Computed values

Calculations on a Si substitutional on Zr complexed with a vacancy on the O sublattice in m-zirconium oxide (charge -1, spin 1/2, on the O site with 3 Zr at a mean 2.09 Å, about C1 symmetry, nucleus: Zr with 6 O at 2.03 to 2.31 Å and 1 Si at 2.77 Å, 2.77 Å from the atom with the most spin) with PBEsol on HSE06 geometries yield a ⁹¹Zr nuclear quadrupole coupling constant (NQCC) of -31.2 MHz and an atomic spin population (Voronoi partitioning) of 0.169 electrons.